Pd$_4$S in P$\bar{4}$2$_1$c / DFT-PBE / density of electronic states g(E) within roughly 0.2 eV on either side of the Fermi level 0.551 states/eV per atom